{"compound": "nickel monosilicide", "space_group": "Pnma, orthorhombic", "system": "brittle cleavage parallel to the (110) crystallographic plane, structure of MnP type with axes ordered b < a < c, corrugated cut with 0.40 Å interdigitation of the halves, Si terminations top and bottom", "method": "r2SCAN meta-GGA", "remark": "this cut was chosen for its relaxed work, and a flat one may break fewer bonds", "rigid decohesion energy at an opening of 0.15 Å [J/m2]": 0.133, "rigid decohesion energy at an opening of 0.3 Å [J/m2]": 0.444, "rigid decohesion energy at an opening of 0.45 Å [J/m2]": 0.842, "rigid decohesion energy at an opening of 0.6 Å [J/m2]": 1.270, "rigid decohesion energy at an opening of 0.8 Å [J/m2]": 1.836, "rigid decohesion energy at an opening of 1.05 Å [J/m2]": 2.488}
{"compound": "iridium", "space_group": "Fm-3m, cubic", "system": "(111) cleavage through a layer of substitutional Fe on Ir sites, 3.91 Fe atoms/nm² (1 per 4 primitive surface cells), charge-neutral supercell, cleaved between atomic layers 2.22 Å apart", "method": "r2SCAN meta-GGA", "unrelaxed cleavage energy at full separation [J/m2]": 5.214}
{"compound": "Cu3Pt", "space_group": "Pm-3m, cubic", "system": "brittle cleavage parallel to the (111) crystallographic plane, Cu₃Au-type, interplanar spacing 2.13 Å at the cut, Cu and Pt exposed on both fracture surfaces", "method": "r2SCAN meta-GGA", "rigid decohesion energy at an opening of 0.15 Å [J/m2]": 0.121, "rigid decohesion energy at an opening of 0.3 Å [J/m2]": 0.401, "rigid decohesion energy at an opening of 0.45 Å [J/m2]": 0.747, "rigid decohesion energy at an opening of 0.6 Å [J/m2]": 1.101, "rigid decohesion energy at an opening of 0.8 Å [J/m2]": 1.537, "rigid decohesion energy at an opening of 1.05 Å [J/m2]": 1.989}
{"compound": "tantalum nitride", "space_group": "P-62m, hexagonal", "system": "brittle cleavage parallel to the (10-11) crystallographic plane, ε-phase structure, cleaved between atomic planes 0.53 Å apart, N-terminated on both faces", "method": "r2SCAN meta-GGA", "remark": "r2SCAN probably overstates the clean faces' magnetism", "rigid decohesion energy at an opening of 0.15 Å [J/m2]": 0.257, "rigid decohesion energy at an opening of 0.3 Å [J/m2]": 0.844, "rigid decohesion energy at an opening of 0.45 Å [J/m2]": 1.564, "rigid decohesion energy at an opening of 0.6 Å [J/m2]": 2.293, "rigid decohesion energy at an opening of 0.8 Å [J/m2]": 3.172, "rigid decohesion energy at an opening of 1.05 Å [J/m2]": 4.041}
{"compound": "nickel trialuminide", "space_group": "Pnma, orthorhombic", "system": "brittle cleavage parallel to the (001) crystallographic plane, cementite-type structure, axes c < a < b, cut between atomic planes 1.10 Å apart, with Al outermost on both sides", "method": "r2SCAN meta-GGA", "rigid decohesion energy at an opening of 1.05 Å [J/m2]": 1.801, "rigid decohesion energy at an opening of 1.4 Å [J/m2]": 2.272, "rigid decohesion energy at an opening of 1.9 Å [J/m2]": 2.778, "rigid decohesion energy at an opening of 2.6 Å [J/m2]": 3.025, "rigid decohesion energy at an opening of 3.6 Å [J/m2]": 3.151, "unrelaxed cleavage energy at full separation [J/m2]": 3.202}
{"compound": "molybdenum", "space_group": "Im-3m, cubic", "system": "(100) cleavage through a layer of substitutional Sc on Mo sites, 2.52 Sc atoms/nm² (1 per 4 primitive surface cells), charge-neutral supercell, cleaved between atomic layers 1.58 Å apart", "method": "r2SCAN meta-GGA", "remark": "r2SCAN probably overstates the clean faces' magnetism", "unrelaxed cleavage energy at full separation [J/m2]": 6.930}
{"compound": "bismuth oxyselenide", "space_group": "I4/mmm, tetragonal", "system": "brittle cleavage parallel to the (101) crystallographic plane, anti-ThCr2Si2-type structure, cut between atomic planes 1.10 Å apart, with Bi outermost on both sides", "method": "r2SCAN meta-GGA", "rigid decohesion energy at an opening of 0.15 Å [J/m2]": 0.043, "rigid decohesion energy at an opening of 0.3 Å [J/m2]": 0.148, "rigid decohesion energy at an opening of 0.45 Å [J/m2]": 0.287, "rigid decohesion energy at an opening of 0.6 Å [J/m2]": 0.439, "rigid decohesion energy at an opening of 0.8 Å [J/m2]": 0.642, "rigid decohesion energy at an opening of 1.05 Å [J/m2]": 0.873}
{"compound": "beryllium oxide", "space_group": "P63mc, hexagonal", "system": "brittle cleavage parallel to the (0001) crystallographic plane, wurtzite, cleaved between planes 1.65 Å apart, Be-terminated on one face and O-terminated on the other", "method": "r2SCAN meta-GGA", "rigid decohesion energy at an opening of 1.4 Å [J/m2]": 6.687, "rigid decohesion energy at an opening of 1.9 Å [J/m2]": 8.295, "rigid decohesion energy at an opening of 2.6 Å [J/m2]": 9.213, "rigid decohesion energy at an opening of 3.6 Å [J/m2]": 9.537}
{"compound": "rhodium", "space_group": "Fm-3m, cubic", "system": "(111) cleavage through a layer of substitutional Cu on Rh sites, 4.0 Cu atoms/nm² (1 per 4 primitive surface cells), charge-neutral supercell, cleaved between atomic layers 2.19 Å apart", "method": "r2SCAN meta-GGA", "remark": "r2SCAN probably overstates the clean faces' magnetism", "rigid decohesion energy at an opening of 0.25 Å [J/m2]": 0.412, "rigid decohesion energy at an opening of 0.45 Å [J/m2]": 1.028, "rigid decohesion energy at an opening of 0.65 Å [J/m2]": 1.665, "rigid decohesion energy at an opening of 0.9 Å [J/m2]": 2.366, "rigid decohesion energy at an opening of 1.4 Å [J/m2]": 3.346, "rigid decohesion energy at an opening of 2.2 Å [J/m2]": 4.047}
{"compound": "indium antimonide", "space_group": "F-43m, cubic", "system": "brittle cleavage parallel to the (111) crystallographic plane, interlayer spacing 2.84 Å at the cut, In termination on one face and Sb on the other", "method": "r2SCAN meta-GGA", "rigid decohesion energy at an opening of 1.05 Å [J/m2]": 0.833, "rigid decohesion energy at an opening of 1.4 Å [J/m2]": 1.100, "rigid decohesion energy at an opening of 1.9 Å [J/m2]": 1.362, "rigid decohesion energy at an opening of 2.6 Å [J/m2]": 1.542, "rigid decohesion energy at an opening of 3.6 Å [J/m2]": 1.603}
{"compound": "germanium", "space_group": "Fd-3m, cubic", "system": "brittle cleavage parallel to the (100) crystallographic plane, cleaved between atomic layers spaced 1.42 Å apart", "method": "r2SCAN meta-GGA", "rigid decohesion energy at an opening of 1.4 Å [J/m2]": 2.505, "rigid decohesion energy at an opening of 1.9 Å [J/m2]": 2.971, "rigid decohesion energy at an opening of 2.6 Å [J/m2]": 3.269, "rigid decohesion energy at an opening of 3.6 Å [J/m2]": 3.399, "unrelaxed cleavage energy at full separation [J/m2]": 3.435}
{"compound": "RuTi", "space_group": "Pm-3m, cubic", "system": "brittle cleavage parallel to the (110) crystallographic plane, both surfaces Ru–Ti terminated, initial interplanar distance 2.17 Å at the cleavage plane", "method": "r2SCAN meta-GGA", "rigid decohesion energy at an opening of 0.15 Å [J/m2]": 0.143, "rigid decohesion energy at an opening of 0.3 Å [J/m2]": 0.501, "rigid decohesion energy at an opening of 0.45 Å [J/m2]": 0.984, "rigid decohesion energy at an opening of 0.6 Å [J/m2]": 1.524, "rigid decohesion energy at an opening of 0.8 Å [J/m2]": 2.245, "rigid decohesion energy at an opening of 1.05 Å [J/m2]": 3.068}
{"compound": "gallium oxide", "space_group": "R-3c, rhombohedral", "system": "brittle cleavage parallel to the (0001) crystallographic plane, corundum structure, cleaved between layers 0.60 Å apart, both surfaces Ga-terminated", "method": "r2SCAN meta-GGA", "rigid decohesion energy at an opening of 0.15 Å [J/m2]": 0.178, "rigid decohesion energy at an opening of 0.3 Å [J/m2]": 0.595, "rigid decohesion energy at an opening of 0.45 Å [J/m2]": 1.135, "rigid decohesion energy at an opening of 0.53 Å [J/m2]": 1.439, "rigid decohesion energy at an opening of 0.6 Å [J/m2]": 1.708, "rigid decohesion energy at an opening of 0.8 Å [J/m2]": 2.439}